DFT results

[DFT-r2SCAN] Ru solute at the Σ5(310)[001] STGB in fcc Rh, substituted for the most compressed Rh atom, one solute atom per 0.91 nm² of grain boundary (remark: this method missed its lab check): segregation energy from a substitutional site in bulk Rh (negative if bound) = -0.09 eV
[ωB97M-V/SMD//B3LYP-D4] breaking of the Ge-Si bond in a cluster model of SiGe, GeH(SiH3)2-SiH3, on reaction with OH⁻ in the aqueous phase, microsolvated by 3 additional H2O, c(etchant) = 1 mol/L, direct path without an adduct (remark: this method missed its lab check; no saddle was found, so a constrained structure stands in for it): Gibbs energy of the first transition state relative to the separated reactants (Ge-O forms and Ge-Si breaks, 25 °C) = 121.9 kJ/mol
[r2SCAN+rVV10] ZrCp(NMe2)3 adsorbed on a free sheet of graphene, molecular adsorbate, areal density 0.77 nm⁻²: net Bader charge on the adsorbate = 0.01 e, work function change on adsorption = -0.21 eV
[HSE06 ΔSCF on r2SCAN+rVV10 geometries] hydroxylated monoclinic HfO2(-111), with 2.3 terminal OH and 2.3 bridging OH per nm², C atom (in C3H9HfNO; bonded to 3 H and N) of the adsorbed product of the step (O)2Hf(NEtMe)2* + H2O → (O)2Hf(NEtMe)(OH)* + HNEtMe (earlier: Hf(NEtMe)4 binds at O-H and loses NEtMe as HNEtMe, then the grafted group loses NEtMe as HNEtMe to another O-H), coverage 0.76 per nm² (remark: its lab check passed, but had no case like this; the product may have lower forms): core-level C 1s binding energy (from the vacuum level of the adsorbate-free surface, calibrated to one measured line) = 290.64 eV
[RPBE] symmetric Σ19 [-111] tilt boundary on (532) planes in CsCl-type RuAl (remark: not checked against measurements; may depend on the cell's size): work of separation = 3.36 J/m²
[DFT-PBEsol] dimerized Si(100)-(2×1) slab with one Si–OH and one Si–H bond per dimer (all Si–OH on the same side of the row), band of the rock of CH3 bonded to Si (mixed with the antisymmetric Si-C stretch of CH3 bonded to Si; the 3rd highest in wavenumber of 3 such; 3 modes per cell) at the reacting site after the step O-H* + SiMe3(NMe2) → O-SiMe3* + HNMe2, 1.2 nm² supercell (remark: not checked against measurements; the product may have lower forms; rough, from few k-points): infrared intensity (per cell, summed over both in-plane directions) = 0.1 km/mol
[DD-PBE0] interstitial H in amorphous InGaZnO4 of low density (5.24 g/cm³), Fermi level at the conduction band minimum, against ½H2 (remark: a learned potential made the glass; not checked against measurements): standard deviation over samples of the formation energy at the most stable site (charge +1) = 0.17 eV, standard deviation over samples of the formation energy at the most stable site (charge -1, counting only the hydride at -1) = 0.23 eV
[rev-vdW-DF2] AlH/Al3Ta(110) (Al-terminated) (remark: this method missed its lab check): formation energy (against Al(s) and H2(g)) = 0.42 eV
[ωB97X-D3(BJ)] gaseous TaCl4(NC4H8)⁺, doublet, cation of: tetrachloro(pyrrolidino)tantalum: shortest Ta-Cl distance (center to ligand) = 2.241 Å, longest Ta-Cl distance (center to ligand) = 2.254 Å, Ta-N distance = 2.240 Å, smallest Cl-Ta-Cl angle = 95 degrees, largest Cl-Ta-Cl angle = 121 degrees, smallest Cl-Ta-N angle = 80 degrees
[harmonic transition-state theory on rev-vdW-DF2] the reaction CH3C(O)CHCHCHCH* → CH3C(O)CHCCHCH* + H* on Ir(111) (remark: this method missed its lab check on barriers): log10 of the forward rate constant in s⁻¹ (200 °C) = 9.8, log10 of the forward rate constant in s⁻¹ (300 °C) = 10.5, log10 of the forward rate constant in s⁻¹ (400 °C) = 10.9, log10 of the backward rate constant in s⁻¹ (300 °C, per site at unit coverages) = 6.7
[r2SCAN+rVV10] wurtzite AlN co-doped with Ca (16.7% of cation sites) and Ti (16.7% of cation sites), (0001)-oriented film at 0% biaxial strain, single Al32Ca8Ti8N48 special quasirandom structure (remark: the same calculation in HSE06 missed its lab check): calculated band gap (counting any defect levels) = 1.61 eV
[r2SCAN on r2SCAN+rVV10 geometries] OH-terminated α-cristobalite SiO2(101) bearing 4.9 single Si–OH groups per square nanometer, N atom (in C6H18HfN3OZn; bonded to 2 C and Hf; one of 2 alike) of the adsorbed product of the step Zn-O-H* + Hf(NMe2)4 → Zn-O-Hf(NMe2)3* + HNMe2 (earlier: ZnMe2 binds at O-H and loses Me as CH4, then H2O replaces the grafted group's Me with OH, releasing CH4), adsorbed at a surface density of 0.61 × 10¹⁴ per cm² (remark: the product may have lower forms): Bader charge of N (ground state) = -1.31 e, Bader charge of N (with the core hole, counting its charge) = -1.20 e, adsorbate's gain of Bader electrons with the core hole (which overstates the charge transfer) = 0.07
[HSE06 on r2SCAN geometries] amorphous 1:2:1 indium-gallium-zinc oxide, O atom (bonded to 2 Ga and 2 Zn at 1.87 to 2.17 Å), undefected host, quenched structure no. 2 (remark: such values missed their lab check; a learned potential made the glass): quadrupole coupling C_Q of ¹⁷O = 3.17 MHz
[rev-vdW-DF2] pristine TiN(100), ordered monolayer of the alkyne C14H26 (R-C≡CH → RCC* + ½ H2, R = dodecyl), molecular coverage 4.48 nm⁻², 2 per periodic cell (remark: this kind of calculation missed its lab check; such tilts were far too large): mean tilt of the tails from the surface normal = 37 degrees
[rev-vdW-DF2//r2SCAN+rVV10] a-Si3N4 surface bearing 4.3 NH2 groups and 4.3 NH groups per nm², SiCl4 adsorbed, 1.16 nm² surface unit cell (remark: not checked against measurements; includes a surface proton's move; one patch of a glass that a learned potential made; the slab has a lower form): molecular adsorption energy (negative if bound) = -1.02 eV
[RPBE//r2SCAN+rVV10] clean 2×1 surface of pseudomorphic Si0.75Ge0.25(001) with the Si in-plane lattice parameter (in-plane strain −1.0%), reaction Ge (adatom) + Si (top layer) → Ge (top layer) + Si (adatom) (an adatom's exchange into the top layer), surface cell area 2.36 nm² (remark: not checked against measurements; one random arrangement of the alloy): reaction energy = 0.32 eV
[ωB97X-D3(BJ)] gaseous PhOMe⁺, doublet, cation of: anisole: zero-point energy = 3.647 eV
[PBEsol + Landauer transport] MnP-type NiSi(010) / 7 atomic planes of N-terminated rock-salt TiN(111) / bcc W(110) junction, layers bottom-up, 4:15:16 surface cells, max. strain 4.1%, close-packed directions parallel (remark: the same calculation in r2SCAN missed its lab check on sharp joins of pure metals; an idealized interface; may not be converged; a lower structure may exist): specific resistance = 6.67 fΩ m², mean electron reflection probability (incident from the lower NiSi) = 78.9 %, mean electron reflection probability (incident from the upper W) = 86.2 %, Landauer conductance per area = 0.1237 ×10¹⁵ S/m²
[ωB97M-V/C-PCM//B3LYP-D4] HF-induced Si–N bond breaking in water at the Si(OH)-NH vertex of a Si4(NH)6 cage that represents silicon nitride and carries H at its remaining vertices, associative pathway, 3 additional explicit waters, etchant concentration 1 mol/L (remark: this method missed its lab check; ωB97M-V's Si-N barriers are far below those from measured etch rates): Gibbs energy barrier at 25 °C (largest rise from the reactants or any minimum reached first) = 23.0 kJ/mol, log10 of the Eyring rate per bond in s⁻¹ (25 °C, 1 mol/L of etchant) = 8.8
[TASK on r2SCAN geometries] F-43m phase of GaAs with Si-for-Ga substitution at 6.25% of the Ga positions (doping level 1.4×10²¹ cm⁻³), periodic neutral impurities, r2SCAN lattice of the undoped host, spin-orbit coupling neglected (remark: the same calculation in HSE06 missed its lab check): calculated change in the band gap (undoped host with as many electrons in jellium) = -0.020 eV
[transition-state theory on r2SCAN+rVV10 (no better than guessing on published processes)] wurtzite CoO(0001) with 5.7 bridging OH per nm² (a model of cobalt's native oxide) versus methylated amorphous SiO2 (a model of SiOCH), with 2.8 Si-CH3 and 1.4 OH per nm², initial uptake of bis(ethylcyclopentadienyl)ruthenium after the inhibitor acetic acid (100 Pa; a layer with a one-molecule gap in each cell wherever it stays, which leaves SiOCH with none), precursor partial pressure 10 Pa (remark: this method missed its lab check on sticking probabilities; first steps on ideal surfaces, not a film's selectivity; one patch of a glass that a learned potential made; the slab may have a lower form; this approach missed its lab check on selectivity; uptake on SiOCH may be too high; uptake on oxidised Co may be too low): log10 of the uptake rate on oxidised Co over that on SiOCH (250 °C) = -0.9, log10 of the uptake rate on oxidised Co over that on SiOCH (350 °C) = -0.9
[DFT-r2SCAN] SiC (P6_3mc), S_Si at a single Shockley stacking fault (1SSF) of type (4,2) on (0001), 6H, Zhdanov sequence towards the Si face, q = 0 (remark: not checked against measurements; a lower structure may be missing): segregation energy (on the site nearest the fault plane, negative if bound) = -0.079 eV
[r2SCAN on r2SCAN+rVV10 geometries] amorphous SiC:H with a hydrogen content of 42 at.% (simulation cell Si40C44H60), reaction Si-C + HF → Si-F + H-C of one molecule with one Si-C bond, at a 1.95 Å scissile bond chosen as representative, where the attacked silicon has 1 H and 3 C ligands and the leaving carbon binds 4 Si, its other bonds at 108°, 109° and 110° to this one (remark: not checked against measurements; the glass is a bond-switching model): energy of the molecule beside the bond before it reacts (relative to the free gas and the empty glass) = 0.00 eV
[harmonic transition-state theory on optB88-vdW//rev-vdW-DF2] MoI4 + SiI3 → MoI3 + SiI4 reaction with all species adsorbed on the Si-terminated (112) surface of the tetragonal phase of MoSi2 (remark: the same calculation in rev-vdW-DF2 missed its lab check on barriers; close to its periodic image, so may depend on the cell's size; only an estimate, as no saddle converged): log10 of the forward rate constant in s⁻¹ (200 °C, per site at unit coverages) = 7.5, log10 of the forward rate constant in s⁻¹ (300 °C, per site at unit coverages) = 8.5, log10 of the forward rate constant in s⁻¹ (400 °C, per site at unit coverages) = 9.1